Simulation summary

Compound; Space group; Method; 5d-projected electron count per La site in the occupied bands; Centroid of the occupied La 5d PDOS (EF = 0) [eV]; 4f-projected electron count per La site in the occupied bands; Centroid of the occupied La 4f PDOS (EF = 0) [eV]; 5s-projected electron count per Sb site in the occupied bands; Centroid of the occupied Sb 5s PDOS (EF = 0) [eV]
hexagonal La3Ca2Sb3; #193; r2SCAN+rVV10; 2.3; -1.89; 0.1; -1.87; 1.6; -9.56